Zr2NbB6 (P6/mmm), temperature: 1200, phases: crystal by r²SCAN → volume of the crystal at 1200 K from ab initio molecular dynamics 10.21 Å³ per atom